DFT results

Ga-site Cu near the a-Al2O3/a-InGaZnO4 interface (1.9 Å into the amorphous InGaZnO4 from interface 1) was studied in HISS (remark: one site in one model; a metastable level in HSE06; includes a wider rearrangement of the stack; its depth differs with its charge), where its (+1/0) charge transition level above the VBM of amorphous InGaZnO4 equals 2.01 eV.
Within TASK, an O vacancy with added NH near the interface of amorphous SiO2 on amorphous InGaZnO4 (0.3 Å into the amorphous SiO2 from interface 1) (remark: one site in one model; a metastable level in HSE06; the passivant doesn't stay bonded at the defect; the same calculation in HSE06 missed its lab check) is found to have a (+1/0) charge transition level above the VBM of amorphous InGaZnO4 of 0.68 eV.
O-site C near the a-HfO2/a-InGaZnO4 interface (6.7 Å into the amorphous InGaZnO4 from interface 1) was studied in TASK (remark: one site in one model; a metastable level in HSE06; the glass itself may hold the carrier; includes a wider rearrangement of the stack; an unsure charge correction; the same calculation in HSE06 missed its lab check), where its (+6/+4) charge transition level above the VBM of amorphous InGaZnO4 equals 2.32 eV.